First-principles data

HSE06 hybrid DFT gives ordered Rb₀.₄K₀.₆F [C2/m] a calculated Eg of 7.56 eV.
HSE06 hybrid DFT gives C₁₂H₈CuN₂O₄ [C2/c] a calculated Eg of 4.03 eV.
r²SCAN+rVV10 gives TcPbNa₂Cl₈ [P2/m] a calculated Eg of 1.13 eV.
HSE06 hybrid DFT predicts that YP5 [P21/m] has a calculated Eg of 0.70 eV.